compound; space group; case; method; WF [eV]
RhSb3S8; R-3m; sheet, 2 layers; rev-vdW-DF2; 5.4